{"compound": "In5P2As3", "space_group": "Imm2", "method": "PET-OMat-S (machine-learned potential)", "formation energy [eV/atom]": -0.2}
{"compound": "Zr5C2N3", "space_group": "R-3m", "system": "neutral zirconium vacancy (V_Zr) (site 3 of 3), periodic cell with 40 atoms", "method": "DFT (PBE)", "density of states within about 0.4 eV of the Fermi level [states/eV per atom]": 0.217}
{"compound": "Mg2CdZnO4 (magnesium cadmium zinc oxide)", "space_group": "R-3m", "method": "PBE+D3(BJ)", "theoretical smallest direct gap [eV]": 1.792}
{"compound": "MoSeTe", "space_group": "P63mc", "method": "PBE+D3(BJ)", "lattice constant a [Å]": 3.381, "lattice constant c [Å]": 13.14, "density [g/cm³]": 7.725, "mean distance to the nearest neighbour [Å]": 2.593, "mean spacing of the layers [Å]": 6.570}
{"compound": "Ir4ZnAlB4 (iridium zinc aluminum boride)", "space_group": "C2/m", "system": "(110) face, 11.3 Å thick film", "method": "PET-OMat-S (machine-learned potential)", "surface energy [J/m2]": 1.8}
{"compound": "Hf-Pt-Cd compound Hf4PtCd", "space_group": "C2/m", "system": "(100) face, 17.3 Å thick film", "method": "DFT (r2SCAN)", "work function [eV]": 4.2}
{"compound": "Zn2STe", "space_group": "R3m", "method": "Stillinger-Weber (force field)", "volume [Å³/atom]": 24}
{"compound": "magnesium thioaluminate", "space_group": "Pnma", "method": "MACE-MPA-0 (machine-learned potential)", "formation energy [eV/atom]": -1.2}
{"compound": "HfTaSi (hafnium tantalum silicide)", "space_group": "Amm2", "method": "PET-MAD-S 1.6 (machine-learned potential)", "volume [Å³/atom]": 17}
{"compound": "Pb2Ge2TeSe3", "space_group": "Cm", "method": "PET-MAD-S 1.6 (machine-learned potential)", "formation energy [eV/atom]": -0.4}
{"compound": "β-silicon nitride", "method": "TPSS", "theoretical band gap [eV]": 4.4, "experiment": "Si3N4 (amorphous): band gap 5.0 eV (stoichiometric)"}
{"compound": "Al-Ag compound Al3Ag", "space_group": "Pm-3m", "method": "DFT (PBEsol)", "remark": "doubtful: it includes the strain energy of another functional's geometry", "energy of mixing from Al and Ag in the Fm-3m structure [meV/atom]": 16.17}
{"compound": "calcium copper oxychloride", "space_group": "I4/mmm", "system": "(100) face, 5.7 Å thick film", "method": "AM05", "work function [eV]": 4.4}
{"compound": "famatinite (Cu3SbS4)", "system": "cadmium substitutional on copper (Cd_Cu) (site 1 of 2), 1-in-12 replacement", "method": "DFT (r2SCAN)", "lattice constant a [Å]": 5.432, "lattice constant c [Å]": 10.83, "mean distance from the doped site to its 4 nearest neighbours [Å]": 2.524, "change in volume per atom [%]": 3.145}
{"compound": "InAl2P3 (indium aluminum phosphide)", "space_group": "P3m1", "system": "(11-20) face, 8.0 Å thick film", "method": "DFT (PBE)", "electron affinity [eV]": 4.1}
{"compound": "TiVO4 (titanium vanadium oxide)", "space_group": "P-421m", "system": "(100) face, 4.6 Å thick film", "method": "SevenNet-0 (machine-learned potential)", "surface energy [J/m2]": 0.6}